According to PET-MAD-S 1.6 (machine-learned potential), In4PAs2Sb (space group Pmm2) has a GH of 24.67 GPa, a VRH Young's modulus of 64.21 GPa, a VRH Poisson's ratio of 0.301, an empirically estimated Vickers hardness of 3.726 GPa, an isotropic aggregate VP of 4.000 km/s and a transverse acoustic velocity vT in polycrystalline form of 2.134 km/s.
According to PET-OMAD-S+D3(BJ) (machine-learned potential), Zn₂NaKSb₂ (space group P3̄m1) has a GH of 23.52 GPa, a VRH Young's modulus of 56.74 GPa, a C11 of 109.6 GPa, a C12 of 30.62 GPa, a C13 of 13.17 GPa and a C33 of 27.11 GPa.
At the PET-OMat-S (machine-learned potential) level, Fe4PdPt3 (space group I4/mmm) shows a GH of 85.34 GPa, a VRH Young's modulus of 222.2 GPa, a C11 of 324.1 GPa, a C12 of 64.77 GPa, a C13 of 153.7 GPa and a C33 of 298.7 GPa.
According to PBEsol, Mg₂KRbSb₂ (space group P4mm) has a GH of 14.45 GPa, a VRH Young's modulus of 36.03 GPa, a C11 of 54.91 GPa, a C12 of 8.03 GPa and a C13 of 14.08 GPa.
At the PBEsol level, CdBaOTe (space group P6₃mc) shows a GH of 18.99 GPa, a VRH Young's modulus of 49.75 GPa, a C11 of 79.64 GPa, a C12 of 43.46 GPa and a C13 of 26.63 GPa.
At the PET-OMat-S (machine-learned potential) level, Ag₅ZnHf₆ (space group Cmm2) shows a GH of 54.44 GPa, a VRH Young's modulus of 140.5 GPa, a VRH Poisson's ratio of 0.290, an isotropic aggregate VP of 3.931 km/s, a transverse acoustic velocity vT in polycrystalline form of 2.137 km/s and a Debye characteristic temperature from elastic data of 263.9 K.
According to PBEsol, Cd2Be3S3Se2 (space group Imm2) has a GH of 33.44 GPa, a VRH Young's modulus of 87.24 GPa, a VRH Poisson's ratio of 0.304, an isotropic aggregate VP of 5.186 km/s and a transverse acoustic velocity vT in polycrystalline form of 2.750 km/s.
According to PBEsol, Cs2CaBr2I2 (space group I4/mmm) has a GH of 6.27 GPa, a VRH Young's modulus of 16.47 GPa, a C11 of 34.82 GPa, a C12 of 7.53 GPa, a C13 of 5.71 GPa and a C33 of 26.00 GPa.
According to SevenNet-l3i5+D3(BJ) (machine-learned potential), In6Te3Se2S (space group P1) has a GH of 11.15 GPa, a VRH Young's modulus of 28.73 GPa, a largest normal-mode wavenumber at the simulation cell's Brillouin-zone center of 231.2 cm-1, an energy relative to the composition-weighted average of In₂TeSe and In₂TeS in their Cm forms of 0.291 meV atom⁻¹ and a VRH Poisson's ratio of 0.288.
At the PET-MAD-S 1.6 (machine-learned potential) level, CdBaF₄ (space group Cmc2₁) shows a GH of 16.86 GPa, a VRH Young's modulus of 44.53 GPa, a VRH Poisson's ratio of 0.320, an isotropic aggregate VP of 3.464 km/s, a transverse acoustic velocity vT in polycrystalline form of 1.782 km/s and a Debye characteristic temperature from elastic data of 231.2 K.
At the EAM (force field) level, AlCuPt (space group Ama2) shows a GH of 30.65 GPa, a VRH Young's modulus of 85.36 GPa, a VRH Poisson's ratio of 0.393, an isotropic aggregate VP of 3.871 km/s, a transverse acoustic velocity vT in polycrystalline form of 1.628 km/s and a Debye characteristic temperature from elastic data of 229.2 K.
At the PBEsol level, D03 Mg3Y (space group Fm-3m) shows a GH of 27.80 GPa, a VRH Young's modulus of 68.54 GPa, a C11 of 60.88 GPa, a C12 of 33.62 GPa, a C44 of 44.64 GPa and a VRH Poisson's ratio of 0.233.
According to PET-OMat-S (machine-learned potential), Pt₄VMnZr₂ (space group Cmmm) has a GH of 72.61 GPa, a VRH Young's modulus of 185.0 GPa, a VRH Poisson's ratio of 0.274, an isotropic aggregate VP of 4.124 km/s, a transverse acoustic velocity vT in polycrystalline form of 2.301 km/s and a Debye characteristic temperature from elastic data of 301.6 K.
According to PET-OMAD-S (machine-learned potential), CsCl-type GaIr (space group Pm3̄m) has a GH of 72.19 GPa, a VRH Young's modulus of 195.2 GPa, a C11 of 290.4 GPa, a C12 of 184.8 GPa, a C44 of 89.05 GPa and a VRH Poisson's ratio of 0.352.
At the PET-MAD-S 1.6 (machine-learned potential) level, Cu₃La₂Ge (space group Pmm2) shows a GH of 21.44 GPa, a VRH Young's modulus of 58.76 GPa, a VRH Poisson's ratio of 0.370, an isotropic aggregate VP of 3.865 km/s, a transverse acoustic velocity vT in polycrystalline form of 1.754 km/s and a Debye characteristic temperature from elastic data of 211.8 K.
According to r2SCAN, Ga4N3P (space group Cm) has a GH of 84.90 GPa, a VRH Young's modulus of 213.8 GPa, a VRH Poisson's ratio of 0.259, an empirically estimated Vickers hardness of 12.82 GPa, an isotropic aggregate VP of 6.928 km/s and a transverse acoustic velocity vT in polycrystalline form of 3.951 km/s.